Calculated properties

crystal, space group, case, functional, thermopower at 600 K for a doping level of 1e+18 cm⁻³ [μV/K], thermopower at 600 K for a doping level of 1e+19 cm⁻³ [μV/K], thermopower at 600 K for a doping level of 1e+20 cm⁻³ [μV/K], thermopower at 600 K for a doping level of 1e+21 cm⁻³ [μV/K]
orthorhombic CsLi2(NH2)3, "Cmcm, #63", valence-band holes, HSE06+SOC, 679, 481, 286, 110